DFT results

We ran r2SCAN+D3(BJ) on trigonal V₂TeSe₆ in P3̄1m and found that its calculated VBM–CBM gap is 0.00 eV.

When monoclinic MnAu₆Li in C2/m is calculated with WC, the calculated VBM–CBM gap is 0.00 eV.